DFT results

At the RPBE on rescaled rev-vdW-DF2 geometries level, a single Rh_Si substitution 4.5 Å below the Si-terminated (10-11) surface of hexagonal MoSi2 (remark: the same calculation in rev-vdW-DF2 missed its lab check on pure metals) shows an energy to replace one silicon atom with rhodium using the elemental solids as reservoirs of 1.38 eV.